{"formula": "Au2SrS4", "sg": "#88", "xc": "DFT-r2SCAN", "electron mass (in the ab plane) [m_e]": 0.85, "electron mass (along c) [m_e]": 2.2}
{"formula": "MgCuLaSe3", "sg": "#11", "xc": "DFT-r2SCAN", "electron mass (at 3° from a) [m_e]": 0.35, "electron mass (along b) [m_e]": 0.50, "electron mass (at 3° from the normal to the ab plane) [m_e]": 1.3}
{"formula": "GaMnLiF6", "sg": "#163", "xc": "r²SCAN+U", "electron mass (in the ab plane) [m_e]": 0.58, "electron mass (along c) [m_e]": 0.59}
{"formula": "Mg3BiRb2F12", "sg": "#166", "xc": "DFT-r2SCAN", "electron mass (in the ab plane) [m_e]": 6.6, "electron mass (along c) [m_e]": 4.0}
{"formula": "Fe5NiO8", "sg": "#12", "xc": "r²SCAN+U", "electron mass (along b) [m_e]": 1.1, "electron mass (at 2° from c) [m_e]": 3.8, "electron mass (at 2° from the normal to the bc plane) [m_e]": 18}
{"formula": "BaGeAs2", "sg": "#122", "xc": "r²SCAN+rVV10", "electron mass (in the ab plane) [m_e]": 0.33, "electron mass (along c) [m_e]": 0.43}
{"formula": "HfCrSc2S6", "sg": "#146", "xc": "DFT-r2SCAN", "electron mass (in the ab plane) [m_e]": 2.9, "electron mass (along c) [m_e]": 4.3}
{"formula": "MgZnSnSe4", "sg": "I-4", "xc": "r²SCAN+rVV10", "electron mass (in the ab plane) [m_e]": 0.21, "electron mass (along c) [m_e]": 0.26}
{"formula": "SnZrSe4", "sg": "#36", "xc": "r²SCAN+rVV10", "electron mass (along a) [m_e]": 0.37, "electron mass (along c) [m_e]": 0.84, "electron mass (along b) [m_e]": 0.94}
{"formula": "AgZn3F8", "sg": "Cm", "xc": "DFT-r2SCAN", "electron mass (at 8° from [101]) [m_e]": 4.5, "electron mass (along b) [m_e]": 6.4, "electron mass (at 28° from [10−1]) [m_e]": 21}
{"formula": "MoLiS2", "sg": "#2", "xc": "DFT-r2SCAN", "electron mass (at 4° from [1−1−1]) [m_e]": 0.61, "electron mass (at 16° from [11−1]) [m_e]": 1.6, "electron mass (at 18° from [1−11]) [m_e]": 4.5}
{"formula": "SnCsI2Cl", "sg": "#8", "xc": "r²SCAN+rVV10", "electron mass (along b) [m_e]": 0.14, "electron mass (along a) [m_e]": 0.14, "electron mass (along c) [m_e]": 1.2}
{"formula": "UKH2Br8", "sg": "#2", "xc": "r²SCAN+rVV10", "electron mass (at 4° from b) [m_e]": 35}
{"formula": "InAt", "sg": "Cmcm", "xc": "r²SCAN+rVV10", "electron mass (along c) [m_e]": 0.11, "electron mass (along a) [m_e]": 0.18, "electron mass (along b) [m_e]": 0.31}
{"formula": "GdI2", "sg": "#160", "xc": "r²SCAN+rVV10", "electron mass (in the ab plane) [m_e]": 23}
{"formula": "C12H8Cl2CoN4S2", "sg": "#2", "xc": "r²SCAN+rVV10", "electron mass (at 4° from [1−10]) [m_e]": 7.8, "electron mass (at 15° from c) [m_e]": 37}